Calculated properties

We ran r2SCAN meta-GGA on the aluminum tantalum oxide AlTaO4 (space group Cmmm, #65) and found that its static dielectric constant is 43.

When the rubidium tungsten rhenium oxide Rb4WRe2O12 (space group C2, #5) is calculated with r2SCAN meta-GGA, the static dielectric constant is 5.

We ran r²SCAN+rVV10 on the cesium copper zirconium selenide CsCuZrSe3 (space group Cmcm, #63) and found that its static dielectric constant is 78.

When the francium lanthanum oxide FrLaO2 (space group P6_3/mmc, #194) is calculated with r2SCAN meta-GGA, the static dielectric constant is 22.